With r²SCAN, we obtain for a free-standing (112) slab, 1.41 nm thick, of Al3Hf (I4/mmm) (D0_22 structure, 6 atomic layers thick) (remark: not checked against measurements) an excess energy with respect to bulk at 0 K of 0.247 eV/atom and an excess energy per unit nominal surface area at 0 K of 1.64 J m⁻².
Calculations on the addition WOCl4(g) + H2S(g) → W(OH)(SH)Cl4(g) with PBE0-D3(BJ)//ωB97X-D3(BJ) (remark: not checked against measurements) yield a ΔH‡(298 K) relative to separated reactants on the singlet surface of 90.8 kJ mol⁻¹.
With RPBE at r2SCAN's lattice, we obtain for a N–Si defect pair (N_O–Si_Zr) in monoclinic zirconia (P21/c) (charge +2, at a 3-fold site of O, C1 symmetry, local vibrational mode: the only one, mainly a stretch of O-N) (remark: its lab check passed, but had no case like this) a harmonic wavenumber of 1039 cm⁻¹.
With r2SCAN+rVV10, we obtain for Tm-doped monoclinic ZrO2 (P21/c) with Tm on 6.25% of cation sites and charge-compensating vacancies on 1.56% of O sites (zero stress, one Zr30Tm2O63 special quasirandom structure (SQS)) a monoclinic angle β of 99.1 degrees and a volume per cation site of 35.31 Å^3.
Calculations on the reaction CH2OH* → CHOH* + H* on Si/Ti-terminated C54-TiSi2(131) (axes a < b < c) with optB88-vdW//rev-vdW-DF2 (remark: the same calculation in rev-vdW-DF2 missed its lab check) yield an activation energy from the adsorbed reactant of 0.98 eV.
With GGA-PBEsol, we obtain for the band of the Si-O stretch of O bonded to Mo and Si (mixed with the Mo-O stretch of O bonded to Mo and Si; one mode per cell) at the reacting site before the step O-MoOCl3* + H2S → O-MoOCl2(SH)* + HCl (earlier: MoOCl4 binds at O-H and loses Cl as HCl) on hydroxylated (101) face of α-cristobalite SiO2 with 4.9 OH nm⁻² present as single silanols (1.6 nm² surface cell) (remark: not checked against measurements; rough, from few k-points) an IR band intensity per simulation cell (sum over both field directions parallel to the surface) of 140 km/mol.
With harmonic transition-state theory on RPBE//rev-vdW-DF2, we obtain for the elementary step Ru(CH3C(CH2)CH3)Cl(CO)3* → RuCl(CO)3* + CH3C(CH2)CH3* over Al–Ru-terminated RuAl(110) (remark: a ligand is bound by another atom than usual; the barrier may be far too high, as the path may not begin at the reactant's lowest pose) a 200 °C forward rate constant, log10(k/s⁻¹) of 5.6, a 300 °C forward rate constant, log10(k/s⁻¹) of 7.2 and a 400 °C forward rate constant, log10(k/s⁻¹) of 8.4.
Calculations on (001)-oriented polar orthorhombic HfO2 (space group Pca2_1) between short-circuited (110)-oriented tungsten electrodes (8 cation planes thick, bcc W strained to fit the film, abrupt single-domain model, polarization counted from cubic fluorite, with 1/2 O removed and 1/2 N added for each outermost cation at its top interface, polarized toward the top interface, at the interface that the polarization points toward) with r2SCAN+rVV10 (remark: not checked against measurements; the film reconstructed here) yield a maximum height of the film's O atoms above its outermost cation plane of 1.05 angstrom.